## BaAgBi [P63/mmc]
optB88-vdW results
calculated E_g: 0.00 eV